## dititanium nitride (Ti2N) in No. 58, on the lattice of Hf2N
GGA-PBEsol results
average nearest-neighbour interatomic distance: 2.161 Å
mean Ti-site bond distance (CN = 3): 2.209 Å

## CrRu2Pb in R-3m, on the lattice of CrRu2Sn
GGA-PBEsol results
average nearest-neighbour interatomic distance: 2.660 Å
mean Pb-site bond distance (CN = 8): 2.663 Å

## SrZnOTe in P63mc, +1.5% biaxial strain in the (10-10) plane, other dimensions held
r²SCAN results
average nearest-neighbour interatomic distance: 2.240 Å
minimum distance from Sr to its nearest neighbors: 2.495 Å
longest Sr bond length in the first coordination shell: 2.506 Å

## PbSiO4 in Cmmm, on the lattice of SnSiO4
r²SCAN results
average nearest-neighbour interatomic distance: 1.800 Å
mean Pb-site bond distance (CN = 6): 2.073 Å

## In3Al2N2As3 in R3m, on the lattice of In3Al2N2P3
r²SCAN results
average nearest-neighbour interatomic distance: 2.212 Å
mean As-site bond distance (CN = 4): 2.426 Å

## GeSnS3Te in P3m1, -1.5% biaxial strain in the (0001) plane, other dimensions held
r2SCAN+D3(BJ) results
average nearest-neighbour interatomic distance: 2.558 Å
minimum distance from Sn to its nearest neighbors: 2.539 Å
longest Sn bond length in the first coordination shell: 2.539 Å

## NiCuTe in No. 216, -3% biaxial strain in the (001) plane, other dimensions held
r²SCAN results
average nearest-neighbour interatomic distance: 2.472 Å
minimum distance from Ni to its nearest neighbors: 2.472 Å
longest Ni bond length in the first coordination shell: 2.472 Å

## Rb3BAs2 in No. 15, +1.8% shear strain between [001] and [010]
r²SCAN results
average nearest-neighbour interatomic distance: 2.598 Å
minimum distance from B to its nearest neighbors: 1.869 Å
longest B bond length in the first coordination shell: 1.870 Å

## BeCdGe2Bi4 in No. 82, on the lattice of BeCdSn2Bi4
r²SCAN results
average nearest-neighbour interatomic distance: 2.740 Å
mean Ge-site bond distance (CN = 4): 2.846 Å

## TiGa in No. 123, on the lattice of TiAl
r²SCAN results
average nearest-neighbour interatomic distance: 2.804 Å
mean Ga-site bond distance (CN = 12): 2.891 Å

## C2INO in No. 2, on the lattice of C2BrNO
HSE06+D3 results
average nearest-neighbour interatomic distance: 1.359 Å
I-site bond distance averaged over the first neighbor shell: 2.096 Å

## CaLaCu4 in No. 44, on the lattice of CaLaAu4
r²SCAN results
average nearest-neighbour interatomic distance: 2.786 Å
mean Cu-site bond distance (CN = 10): 3.092 Å